Calculated properties

| Crystal | Symmetry | System | Functional | Volume [Å³/atom] |
|---|---|---|---|---|
| monoclinic SiGe$_{2}$N$_{4}$ | P2$_{1}$/m | +3% (010) biaxial strain | GGA-PBEsol | 12.3 |
| B4PAsSb2 | Pm | - | PET-OMat-S (machine-learned potential) | 15.4 |
| trigonal ZnMgSe$_{2}$ | P3m1 | P3m1 atomic arrangement with 12% mixed pairs | GGA-PBE | 25.2 |
| Zn2SSe | P3m1 | at 3 GPa | MACE-MPA-0+D3(BJ) (machine-learned potential) | 20.3 |